- Mg2InSn2 (space group No. 127): DFT (r2SCAN) electronic density of states N(EF) with SO coupling 0.34 per eV per atom
- ScTi4Te8 (space group R-3m): r2SCAN+rVV10 electronic density of states N(EF) with SO coupling 0.43 per eV per atom
- Au9Ga2Bi (space group No. 191): DFT (r2SCAN) electronic density of states N(EF) with SO coupling 0.27 per eV per atom
- Y5Rh2Te2 (space group No. 64): r2SCAN+rVV10 electronic density of states N(EF) with SO coupling 0.49 per eV per atom
- HfNbSi (space group No. 139): DFT (r2SCAN) electronic density of states N(EF) with SO coupling 0.46 per eV per atom, atomisation energy per atom including spin-orbit effects 6.42 eV/atom
- Mn2AuSe4 (space group No. 12): DFT (r2SCAN) electronic density of states N(EF) with SO coupling 0.29 per eV per atom
- La2IrPd (space group No. 38): DFT (r2SCAN) electronic density of states N(EF) with SO coupling 0.55 per eV per atom
- Ba2SnBiAs (space group P21/m): r2SCAN+rVV10 electronic density of states N(EF) with SO coupling 0.10 per eV per atom
- Eu3US6 (space group R-3): r2SCAN+rVV10 electronic density of states N(EF) with SO coupling 1.50 per eV per atom
- Rh2AuIn2 (space group P4/mbm): DFT (r2SCAN) electronic density of states N(EF) with SO coupling 0.39 per eV per atom
- Mg4IrIn3 (space group No. 123): DFT (r2SCAN) electronic density of states N(EF) with SO coupling 0.36 per eV per atom
- Cu2SnGeAs4 (space group I-4): DFT (r2SCAN) electronic density of states N(EF) with SO coupling 0.53 per eV per atom
- La3Rh2Ir7 (space group No. 166): DFT (r2SCAN) electronic density of states N(EF) with SO coupling 0.77 per eV per atom, atomisation energy per atom including spin-orbit effects 6.18 eV/atom
- Zr6PtAl2 (space group No. 189): DFT (r2SCAN) electronic density of states N(EF) with SO coupling 0.96 per eV per atom, atomisation energy per atom including spin-orbit effects 5.64 eV/atom
- NiRu2Ir3 (space group C2/m): DFT (r2SCAN) electronic density of states N(EF) with SO coupling 0.88 per eV per atom, atomisation energy per atom including spin-orbit effects 5.99 eV/atom
- Au5InBi (space group No. 123): DFT (r2SCAN) electronic density of states N(EF) with SO coupling 0.36 per eV per atom
- U3Au3Sn4 (space group No. 220): DFT (r2SCAN) electronic density of states N(EF) with SO coupling 0.69 per eV per atom
- SrAu3 (space group No. 47): DFT (r2SCAN) electronic density of states N(EF) with SO coupling 0.25 per eV per atom
- La2AgAuGe2 (space group P-6m2): DFT (r2SCAN) electronic density of states N(EF) with SO coupling 0.18 per eV per atom
- VCuSb (space group No. 139): DFT (r2SCAN) electronic density of states N(EF) with SO coupling 0.51 per eV per atom
- SmAgPb (space group P63mc): DFT (r2SCAN) electronic density of states N(EF) with SO coupling 0.13 per eV per atom
- V2Te3 (space group No. 167): DFT (r2SCAN) electronic density of states N(EF) with SO coupling 0.71 per eV per atom
- Cr2Co3Ir3 (space group No. 38): DFT (r2SCAN) electronic density of states N(EF) with SO coupling 0.77 per eV per atom, atomisation energy per atom including spin-orbit effects 5.07 eV/atom
- Ca2Au3Zn4Al (space group No. 115): DFT (r2SCAN) electronic density of states N(EF) with SO coupling 0.44 per eV per atom